Simulation summary

## tetragonal TiZrPb2O6 in I4mm
r2SCANh results
remark: doubtful: it includes the strain energy of another functional's geometry
mixing energy relative to PbTiO3 and PbZrO3 in the P4mm structure: 4.715 meV atom⁻¹